Simulation summary

crystal & system & theory & remark & calculated average energy of the spin-minority N p gap state, referenced to the valence-band maximum [eV] & calculated bottom of the minority-spin N p level in the gap above the valence band edge [eV] & calculated upper band edge of the in-gap N p level (minority spin) above the VB edge [eV] & filling of the minority-spin N p level in the gap [%] & N character of the minority-spin N p level in the band gap [%] \\
\hline
N-substituted 4H-SiC (P63mc, dopant concentration 3.8×10²⁰ cm⁻³, 0.781% of Si positions) & neutral dopant in a periodic supercell, quasi-cubic site with 4 C neighbors, undoped r2SCAN lattice parameters, C$_s$ site symmetry, without SOC & LAK on r2SCAN geometries & not checked against measurements; another form is close in energy, and other methods may prefer it & 2.34 & 2.16 & 2.43 & 0.0 & 26 \\